First-principles data

cubic Cu3 In1 Y4 in Im-3m by r²SCAN -> near-Fermi-level density of states (DOS, window half-width ≈ 0.4 eV) 0.694 states/eV per atom, G_Hill 39.36 GPa, Young's modulus (Voigt–Reuss–Hill average) 99.50 GPa, YCu–YIn mixing energy (Pm-3m endmembers as reference) 47.19 meV atom⁻¹, Poisson's ratio νH in the Hill approximation 0.264, speed of sound (longitudinal, polycrystalline) 4.494 km s⁻¹
orthorhombic Au1 Ni5 Zn6 in Pmmm, Pd_Ni (next to 4 Ni and 8 Zn), 1 of 10 replaced by GGA-PBEsol -> near-Fermi-level density of states (DOS, window half-width ≈ 0.4 eV) 0.341 states/eV per atom
orthorhombic Ge4 Pb1 Si2 Sn1 in Fmm2 by LDA -> near-Fermi-level density of states (DOS, window half-width ≈ 0.4 eV) 0.076 states/eV per atom
tetragonal Cu1 W1 in P4/nmm by GGA-PBEsol -> near-Fermi-level density of states (DOS, window half-width ≈ 0.4 eV) 0.656 states/eV per atom
WMoAl10 in P312, Si substituting for Al (site 4 of 5), 1 in 40 by r²SCAN -> near-Fermi-level density of states (DOS, window half-width ≈ 0.4 eV) 0.191 states/eV per atom
rhombohedral C1 N1 Ti2 in R-3m by GGA-PBEsol -> near-Fermi-level density of states (DOS, window half-width ≈ 0.4 eV) 0.306 states/eV per atom
1T-PtSe2 in P-3m1, P substituting for Se, 1 in 18 by PBE+D3(BJ) (remark: doubtful) -> near-Fermi-level density of states (DOS, window half-width ≈ 0.4 eV) 0.252 states/eV per atom
Ru2Ir5Co5 in P3m1, Pt substituting for Ru (next to 6 Co and 6 Ru), 25% Pt by r²SCAN -> near-Fermi-level density of states (DOS, window half-width ≈ 0.4 eV) 0.931 states/eV per atom, spin polarization near the Fermi level -9.44 %, net μ_spin per cell 21.34 μB, largest on-site spin moment 2.151 μB
monoclinic Al3 Ge1 Mo3 Si2 in C2 by r²SCAN -> near-Fermi-level density of states (DOS, window half-width ≈ 0.4 eV) 0.431 states/eV per atom, MoAlGe–MoAlSi mixing energy (P3212 endmembers as reference) 3.018 meV atom⁻¹
rhombohedral C1 Hf1 Se1 Zr1 in R3m, biaxially strained by -2.4% in the (0001) plane by SCAN -> near-Fermi-level density of states (DOS, window half-width ≈ 0.4 eV) 0.285 states/eV per atom
hexagonal Mo1 Nb1 S4 in P-6m2 by LDA (remark: doubtful) -> near-Fermi-level density of states (DOS, window half-width ≈ 0.4 eV) 0.362 states/eV per atom
orthorhombic Nb1 O4 Ru1 in Cmmm, neutral v_O (next to 1 Nb and 2 Ru), 24-atom simulation cell by r²SCAN -> near-Fermi-level density of states (DOS, window half-width ≈ 0.4 eV) 0.480 states/eV per atom
hexagonal Cu4 Se1 Te3 in P-6m2, As_Te (site 1 of 2), 1 of 12 replaced by GGA-PBEsol -> near-Fermi-level density of states (DOS, window half-width ≈ 0.4 eV) 0.473 states/eV per atom
tetragonal Ca3 La1 Si8 in P-4m2 by PW91 -> near-Fermi-level density of states (DOS, window half-width ≈ 0.4 eV) 0.289 states/eV per atom
trigonal Li1 S6 Ti3 in P-3m1, Cl_S (site 2 of 3), 1 of 18 replaced by PBE+D3(BJ) (remark: doubtful) -> near-Fermi-level density of states (DOS, window half-width ≈ 0.4 eV) 0.423 states/eV per atom
Rh2AgCu in P1 by r²SCAN -> near-Fermi-level density of states (DOS, window half-width ≈ 0.4 eV) 1.021 states/eV per atom